With GGA-PBEsol, we obtain for cubic ZrO2 in Fm-3m, no. 225 an energy relative to the Pca21 structure of 29.64 meV/atom.